DFT results

With DFT-r2SCAN, we obtain for a neutral interstitial H atom (Hᵢ) in Zn₅Cd₂S₇ in R3m (supercell size: 42 atoms) (remark: doubtful: the moment doesn't fit the electron count, so bands are partly filled on this k-mesh) a net μ_spin per cell of 0.875 μ_B and a maximum spin magnetic moment on a single atom of 0.161 μ_B.
Calculations on a neutral vacancy on the Co sublattice (VCo) in CoCu₂Ba₂O₂S₂ in I4/mmm (supercell size: 36 atoms) with HSE12 yield a net μ_spin per cell of 7.001 μ_B and a maximum spin magnetic moment on a single atom of 2.606 μ_B.